atomistic model 2 of SiO2 on the basal planes of 4H-SiC, C atom (bonded to 1 C at 1.68 Å and 4 Si at 1.79 to 1.92 Å; 2.0 Å from the defect's centre; 1.5 Å into the 4H-SiC from the interface at the Si face (0001) of 4H-SiC) at a C dangling bond (backed by three Si, a C adatom over a second-layer C) with added H (charge +2; 0.5 Å into the amorphous SiO2 from the interface at the Si face (0001) of 4H-SiC) in a stack | HSE06 ΔSCF (remark: atoms' shifts narrowly missed their lab check; one small model of the interface; the defect has rebonded away from its first site) | core-level C 1s binding-energy shift (relative to the mean line inside the 4H-SiC without the defect): 2.08 eV
reaction HF + SiF(OH)(GeH3)2 → SiF2(OH)(GeH3) + GeH4 in aqueous solution, un-ionized molecules at 1 M in pure water, without explicit solvation | r²SCAN-D4/SMD//B3LYP-D4 (remark: checked against only a few measurements; the continuum hydrates HF too weakly) | Gibbs energy of reaction at 25 °C: -140.6 kJ/mol
amorphous Ir45Ta55 with one added K atom, initially placed in the largest voids and relaxed, averaged over sites | PBEsol on r²SCAN geometries (remark: the same calculation in r2SCAN missed its lab check; a learned potential made the glass; single hops understate the barrier to diffusion) | barrier of the easiest single hop: 2.24 eV
amorphous Ga-Zn oxide (Ga:Zn = 1:2), O atom (bonded to 4 Zn at 1.94 to 2.05 Å), defect-free, quenched sample 7 | LAK on r²SCAN geometries (remark: such values missed their lab check; a learned potential made the glass; the sign means little, as η is near 1) | quadrupole coupling C_Q of ¹⁷O: -2.88 MHz
the aqueous reaction HF + Si(OH)3(PH2) → SiF(OH)3 + PH3, undissociated molecules at 1 mol/L in pure water, no explicit solvent | ωB97M-V/C-PCM//B3LYP-D4 (remark: checked against only a few measurements) | Gibbs energy of reaction at 25 °C: -135.2 kJ/mol
hafnium oxide HfO2 [Pca21], Ti-on-Hf substitution adjacent to the O vacancy, charge -1, spin 1/2, on the O site with 4 Hf at a mean 2.18 Å, about C1 symmetry, nucleus: O with 1 Ti at 2.09 Å and 3 Hf at 2.15 to 2.27 Å, 2.09 Å from the atom with the most spin | DD-PBE0 on HSE06 geometries (remark: the electron may be partly the host's own; the sign means little, as η is near 1) | quadrupole coupling eQVzz/h of ¹⁷O: 0.93 MHz
Si–Si bond oxidation in SiH2(SiH3)-SiH3 (Si cluster model) by aqueous HO2⁻, alternative path (not the lowest found) via multi-step oxidation, 4 extra explicit waters, 1 M etchant | ωB97M-V/SMD//B3LYP-D4 (remark: this method missed its lab check) | Gibbs energy barrier at 25 °C (largest rise from the reactants or any minimum reached first): 63.0 kJ/mol
bixbyite In2O3 [Ia-3], Mo-on-In substitution adjacent to an O interstitial, charge 0, C1 symmetry, local vibrational mode: the 4th highest of 6, mostly of atoms other than the defect's O | DFT-r2SCAN (remark: may lie within the host's longitudinal optical band) | share of the mode's kinetic energy (on an O 2.49 Å from the defect's O): 0.26 | share of the mode's kinetic energy (on a nearby O, the higher in share of 2 such): 0.12 | share of the mode's kinetic energy (on the defect's O): 0.07 | share of the mode's kinetic energy (on a nearby O, the lower in share of 2 such): 0.07 | share of the mode's kinetic energy (on an O 2.39 Å from the defect's O): 0.06 | share of the mode's kinetic energy (on an O 2.31 Å from the defect's O): 0.05
the reaction SiHCl3* → SiHCl2* + Cl* on Si-terminated tetragonal MoSi2(112) precovered with 3.6 (Cp) per nm², 1.65 nm² cell | RPBE//rev-vdW-DF2 (remark: the barrier may be too high, as the path starts above the reactants' lowest state; the layer rearranges into a higher form than its reference, and a lower one may exist; the search may have missed a lower arrangement of the layer; DFT didn't follow the whole path) | energy of the transition state relative to the gas-phase reactant: 3.32 eV
hydroxylated anatase TiO2(001) surface (4.7 terminal OH/nm²), Si atom (bonded to 3 O and C, and to O of the surface) of intact adsorbed Si(nPr)(OMe)3, 0.78 nm⁻² coverage | HSE06 ΔSCF on r²SCAN+rVV10 geometries (remark: not checked against measurements; the real surface's full reconstruction is left out) | core-level Si 2p3/2 binding-energy shift (relative to Si bonded to 3 O and C in gaseous Si(nPr)(OMe)3): 0.33 eV
reactant complex of the gas-phase abstraction Ir(EtCp)(CO)2 + O → Ir(cyclo[C(CH2CH2)CHCHCHCH])(CO)2 + OH, in the S = 1 spin state | ωB97X-D3(BJ) | C-H distance (bond that the reaction breaks): 1.10 Å | C-H Mayer bond order (bond that the reaction breaks): 0.97 | O-H distance (bond that the reaction forms): 2.57 Å | O-H Mayer bond order (bond that the reaction forms): 0.00
PbSe [Fm-3m], cleavage on the (110) plane, cut between atomic planes 2.18 Å apart, with Pb and Se outermost on both sides | HSE06 on r²SCAN geometries (remark: not checked against measurements) | relaxed work of separation (both faces together, in the 1×1 cell): 0.660 J/m²
hydroxylated α-Al2O3(0001), with 15.3 bridging OH per nm², band of the Si-O stretch of O bonded to two Al and Si (one mode per cell) at the reacting site after the step O-H* + SiPh(OMe)3 → O-SiPh(OMe)2* + MeOH, 1.4 nm² cell | DFT-PBEsol (remark: such values missed their lab check in r2SCAN+rVV10; the product may have lower forms) | harmonic wavenumber: 952 cm-1
O interstitial in an amorphous In-Zn mixed oxide (In:Zn = 5:1 by moles of metal), at a site where it rests at charge 0 as a peroxide ion, with O bonded to In at 2.31 Å, In at 2.36 Å, In at 2.42 Å, and O bonded to Zn at 2.06 Å, In at 2.20 Å, In at 2.39 Å, Fermi level at the conduction band minimum, against ½O2 | HSE06 (relaxed in HSE06) (remark: a learned potential made the glass; not checked against measurements, and a related check on crystals missed; one site in one model; a lower form of another sort isn't counted) | formation energy (charge -1): 0.64 eV
adsorbate-free Ru(0001), intact adsorbed SiMe2Cl2, 0.99 nm⁻² coverage | r²SCAN on r²SCAN+rVV10 geometries (remark: at best metastable, as a reacted form is lower) | work function with the adsorbate: 3.44 eV
hexagonal GaN, Be-on-Ga substitution adjacent to a Fe-on-Ga substitution, charge 0, spin 3, about C1 symmetry, nucleus: Ga with 4 N at 1.93 to 1.95 Å, 5.52 Å from the atom with the most spin | r²SCAN on HSE06 geometries (remark: a state with opposed spins is lower; not HSE06's ground state; the isotropic part lacks core polarization; in a test radical the isotropic part was over 25% off the all-electron value) | isotropic ⁶⁹Ga hyperfine coupling a: -16.4 MHz | axial ⁶⁹Ga hyperfine coupling b (A∥ = a + 2b): 0.20 MHz
a-In-Ga-O (cation ratio In:Ga = 1:5), O atom (bonded to 1 In and 2 Ga; 2.56 Å from the defect) at an O vacancy (charge +2; the missing O was bonded to 3 Ga; nearest metals Ga at 2.1 Å, Ga at 2.3 Å, Ga at 2.7 Å, Ga at 2.7 Å and Ga at 3.8 Å) | DFT-r2SCAN (remark: such values missed their lab check; a learned potential made the glass) | quadrupole coupling C_Q of ¹⁷O: 5.60 MHz | field-gradient asymmetry η: 0.27
molybdenum phosphide MoP [P-6m2], vacancy-assisted Nb migration, occupying the Mo lattice site, associated with a missing Mo atom | optB86b-vdW on r²SCAN geometries (remark: the same calculation in r2SCAN missed its lab check; a structure wasn't relaxed in its final electronic state) | activation energy of diffusion at a fixed vacancy concentration: 4.03 eV
AlI3* → AlI2* + I* step on Al/Sc-terminated Al3Sc(111) carrying 2.5 preadsorbed acetylacetonate (acac) ligands per nm², 2.03 nm² cell, acac: acetylacetonate | rev-vdW-DF2 (remark: this method missed its lab check on clean surfaces' barriers; the layer rearranges into a higher form than its reference, and a lower one may exist; the clean surface's cell may differ in width) | energy of the transition state less that on the clean surface, both relative to the gas: 0.79 eV
ordered Mg0.5Zn0.5O [Pmc21], Li-on-Mg substitution, chemically ordered alloy | DFT-HSE06 (remark: a lower state may be missing; not checked against measurements) | emission width at 300 K (electron capture at charge 0): 0.60 eV
niobium nitride Nb4N3 [I4/mmm], Sc-on-Nb substitution, most favorable crystallographically distinct site | RPBE on r²SCAN geometries (remark: not checked against measurements) | solution energy (against bulk Sc and bulk Nb): -1.51 eV
TaN [P-6m2], Li on Ta's site | DFT-r2SCAN (remark: not checked against measurements; a structure wasn't relaxed in its final electronic state) | solution energy (against bulk Li and bulk Ta): 2.24 eV
MgO [Fm-3m], Ti on Mg's site next to a vacancy of O, in its lowest form at each charge | DFT-r2SCAN (remark: the supercell may bias an open shell's anisotropy; not checked against measurements) | slope of the formation energy with tensile biaxial strain in the (001) plane (charge -1, Fermi level at the valence band top, minimum over orientations): -178 meV/% | slope of the formation energy with tensile biaxial strain in the (001) plane (charge -1, Fermi level at the valence band top, maximum over orientations): -89 meV/% | slope of the formation energy with tensile strain under uniaxial stress along [110] (charge -1, Fermi level at the valence band top, minimum over orientations): -85 meV/% | slope of the formation energy with tensile strain under uniaxial stress along [110] (charge -1, Fermi level at the valence band top, maximum over orientations): -42 meV/%
SiO2(101) (α-cristobalite, single SiOH: 4.9 nm⁻²), O atom (in C6H18N3O3Zr; bonded to 2 O; accepting an H bond from O) of the adsorbed product of the step O-Zr(NMe2)3* + O3 → O-Zr(NMe2)2(NMeCH2-OOOH)* (earlier: Zr(NMe2)4 binds at O-H and loses NMe2 as HNMe2), 0.61 nm⁻² coverage | r²SCAN on r²SCAN+rVV10 geometries (remark: the product may have lower forms; less sure, as electrons probably drifted into a level that the hole pulls down) | Bader charge of O (with the core hole, counting its charge): -0.03 e | adsorbate's gain of Bader electrons with the core hole (which overstates the charge transfer): 0.12